r2SCAN meta-GGA predicts that a Ga atom (neighbours O at 1.78, 1.89 and 1.90 Å; H at 1.58 Å; nearest metal Zn at 3.07 Å; 1.58 Å from the defect) at an O vacancy holding one H (charge -1; as H on metal; the missing O was bonded to 1 In, 2 Ga and 1 Zn; nearest metals Ga at 1.8 Å, In at 2.5 Å, Ga at 2.5 Å, Zn at 2.7 Å and Zn at 2.9 Å) in InGaZnO4 in a low-density amorphous state at 5.53 g/cm³ (remark: not checked against measurements; a learned potential made the glass; it may ionize in a larger cell; metals trap two of the electrons, and in HSE06 such forms are almost never as stable as charge +1; includes a lasting rearrangement of the glass; without the cell's charged background, about 0.2 eV higher per unit of positive charge; with the core hole its sign may differ) has an initial-state chemical shift of the Ga 1s binding energy from its mean in the defect-free film of -0.14 eV and an initial-state contribution to the Ga 1s binding energy shift, referenced to the same atom with no defect present of -0.03 eV.